First-principles data

Calculations on As4 In2 Mg1 Sn1 [No. 121] with the RPA on formation and cohesion (on r2SCAN's orbitals) (remark: from fcc In, white Sn and grey As) yield a RPA formation energy of -0.36 eV atom⁻¹.

Calculations on O8 Sn1 Zr3 [No. 215] with the RPA on formation and cohesion (on r2SCAN's orbitals) (remark: from hcp Zr and white Sn) yield a RPA formation energy of -3.22 eV atom⁻¹.

Calculations on TiNiSb [F-43m] with the RPA on formation and cohesion (on r2SCAN's orbitals) (remark: from hcp Ti) yield a RPA formation energy of -0.53 eV atom⁻¹.

With the RPA on formation and cohesion (on r2SCAN's orbitals), we obtain for Co2 Ga5 La1 [No. 71] (remark: from ferromagnetic hcp Co) a RPA formation energy of -0.44 eV atom⁻¹.

With the RPA on formation and cohesion (on r2SCAN's orbitals), we obtain for Ga3 Si1 Tm4 [No. 25] a RPA formation energy of -0.74 eV atom⁻¹.

With the RPA on formation and cohesion (on r2SCAN's orbitals), we obtain for cubic Laves phase GdNi₂ a RPA formation energy of -0.38 eV atom⁻¹.

With the RPA on formation and cohesion (on r2SCAN's orbitals), we obtain for Ba2 Cu1 Si1 [No. 38] a RPA formation energy of -0.26 eV atom⁻¹ and a RPA cohesive energy of 3.09 eV atom⁻¹.

With the RPA on formation and cohesion (on r2SCAN's orbitals), we obtain for Fe11Co5 [P4/mmm] (remark: from ferromagnetic hcp Co) a RPA formation energy of -0.05 eV atom⁻¹.

With the RPA on formation and cohesion (on r2SCAN's orbitals), we obtain for Ti5TaC3 [C2/m] (remark: from hcp Ti) a RPA formation energy of -0.67 eV atom⁻¹.

Calculations on B2 ThTe with the RPA on formation and cohesion (on r2SCAN's orbitals) yield a RPA formation energy of -1.30 eV atom⁻¹.

With the RPA on formation and cohesion (on r2SCAN's orbitals), we obtain for Pd2Pt8Zn [C2/m] a RPA formation energy of -0.15 eV atom⁻¹ and a RPA cohesive energy of 4.96 eV atom⁻¹.

With the RPA on formation and cohesion (on r2SCAN's orbitals), we obtain for L10 MnPd [P4/mmm] (remark: from α-Mn) a RPA formation energy of -0.58 eV atom⁻¹.

Calculations on BaPd2Zn3 [P6/mmm] with the RPA on formation and cohesion (on r2SCAN's orbitals) yield a RPA formation energy of -0.50 eV atom⁻¹ and a RPA cohesive energy of 2.55 eV atom⁻¹.

Calculations on C1 Hf1 Nb1 [No. 31] with the RPA on formation and cohesion (on r2SCAN's orbitals) yield a RPA formation energy of -0.61 eV atom⁻¹ and a RPA cohesive energy of 7.41 eV atom⁻¹.

With the RPA on formation and cohesion (on r2SCAN's orbitals), we obtain for Mg2 O1 Sc6 [No. 164] a RPA formation energy of -0.66 eV atom⁻¹ and a RPA cohesive energy of 3.86 eV atom⁻¹.